{"compound": "CuTi2Se4", "space_group": "Fd-3m", "method": "r2SCAN meta-GGA", "unscreened intraband plasma energy [eV]": 1.94, "lowest plasmon excitation energy [eV]": 19.18, "solar absorptance α_s (opaque) [%]": 63, "daylight transmittance of a 10 nm film [%]": 37, "mean interband ε″ (800–2500 nm)": 10}
{"compound": "cubic Sc₆Al₂N", "space_group": "Fm3̄m, No. 225", "method": "r2SCAN meta-GGA", "unscreened intraband plasma energy [eV]": 2.78, "lowest plasmon excitation energy [eV]": 13.82, "localized surface plasmon resonance quality factor −ε_1/ε_2 at 633 nm": 0.32, "solar absorptance α_s (opaque) [%]": 47, "daylight transmittance of a 10 nm film [%]": 32, "mean interband ε″ (800–2500 nm)": 29}
{"compound": "orthorhombic Ag₄Au₃Ge", "space_group": "Immm, No. 71", "method": "r2SCAN meta-GGA", "unscreened intraband plasma energy [eV]": 6.66, "smallest principal Drude plasma energy ħω_p [eV]": 5.79, "localized surface plasmon resonance quality factor −ε_1/ε_2 at 633 nm": 1.2, "solar absorptance α_s (opaque) [%]": 26, "daylight transmittance of a 10 nm film [%]": 33, "spectral width of the indefinite-permittivity range [eV]": 0.00}
{"compound": "BaMgRhGa2", "space_group": "P4/mmm", "method": "r2SCAN meta-GGA", "unscreened intraband plasma energy [eV]": 2.88, "smallest principal Drude plasma energy ħω_p [eV]": 2.66, "lowest plasmon excitation energy [eV]": 11.99, "solar absorptance α_s (opaque) [%]": 55, "daylight transmittance of a 10 nm film [%]": 27, "spectral width of the indefinite-permittivity range [eV]": 0.00}
{"compound": "tetragonal BaCuIn₂Sn", "space_group": "I4mm, No. 107", "method": "r2SCAN meta-GGA", "unscreened intraband plasma energy [eV]": 4.44, "smallest principal Drude plasma energy ħω_p [eV]": 3.25, "lowest plasmon excitation energy [eV]": 11.44, "solar absorptance α_s (opaque) [%]": 42, "daylight transmittance of a 10 nm film [%]": 19, "spectral width of the indefinite-permittivity range [eV]": 0.00}
{"compound": "hexagonal TaWSe₄", "space_group": "P6̄m2, No. 187", "method": "r2SCAN+rVV10", "unscreened intraband plasma energy [eV]": 1.73, "smallest principal Drude plasma energy ħω_p [eV]": 0.62, "lowest plasmon excitation energy [eV]": 21.56, "onset of interband transitions [eV]": 1.10, "solar absorptance α_s (opaque) [%]": 67, "daylight transmittance of a 10 nm film [%]": 51}
{"compound": "tetragonal TiNiIrZn", "space_group": "I4̄m2, No. 119", "method": "r2SCAN meta-GGA", "unscreened intraband plasma energy [eV]": 4.65, "smallest principal Drude plasma energy ħω_p [eV]": 2.24, "lowest plasmon excitation energy [eV]": 14.45, "solar absorptance α_s (opaque) [%]": 42, "daylight transmittance of a 10 nm film [%]": 17, "spectral width of the indefinite-permittivity range [eV]": 0.00}
{"compound": "tetragonal Sc₂Mg₂PtCuZn₂", "space_group": "P4̄m2, No. 115", "method": "r2SCAN meta-GGA", "unscreened intraband plasma energy [eV]": 5.20, "smallest principal Drude plasma energy ħω_p [eV]": 5.13, "lowest plasmon excitation energy [eV]": 12.99, "localized surface plasmon resonance quality factor −ε_1/ε_2 at 633 nm": 0.76, "solar absorptance α_s (opaque) [%]": 35, "daylight transmittance of a 10 nm film [%]": 47}
{"compound": "tetragonal BaCuTe₂Se₄", "space_group": "I4̄2m, No. 121", "method": "r2SCAN+rVV10", "unscreened intraband plasma energy [eV]": 3.86, "smallest principal Drude plasma energy ħω_p [eV]": 1.33, "lowest plasmon excitation energy [eV]": 14.42, "localized surface plasmon resonance quality factor −ε_1/ε_2 at 633 nm": 0.02, "solar absorptance α_s (opaque) [%]": 54, "daylight transmittance of a 10 nm film [%]": 55}
{"compound": "hexagonal Ca₅Ga₅Sn", "space_group": "P6̄m2, No. 187", "method": "r2SCAN meta-GGA", "unscreened intraband plasma energy [eV]": 2.65, "smallest principal Drude plasma energy ħω_p [eV]": 2.41, "lowest plasmon excitation energy [eV]": 12.50, "localized surface plasmon resonance quality factor −ε_1/ε_2 at 633 nm": 0.06, "solar absorptance α_s (opaque) [%]": 43, "daylight transmittance of a 10 nm film [%]": 21}
{"compound": "cubic SrTl₃", "space_group": "Pm3̄m, No. 221", "method": "r2SCAN meta-GGA", "unscreened intraband plasma energy [eV]": 7.14, "lowest plasmon excitation energy [eV]": 9.94, "localized surface plasmon resonance quality factor −ε_1/ε_2 at 633 nm": 2.9, "solar absorptance α_s (opaque) [%]": 15, "daylight transmittance of a 10 nm film [%]": 39, "mean interband ε″ (800–2500 nm)": 34}
{"compound": "orthorhombic BiZr₄Te₃", "space_group": "Pmmn, No. 59", "method": "r2SCAN+rVV10", "unscreened intraband plasma energy [eV]": 2.37, "smallest principal Drude plasma energy ħω_p [eV]": 1.96, "lowest plasmon excitation energy [eV]": 17.42, "solar absorptance α_s (opaque) [%]": 52, "daylight transmittance of a 10 nm film [%]": 27, "spectral width of the indefinite-permittivity range [eV]": 0.00}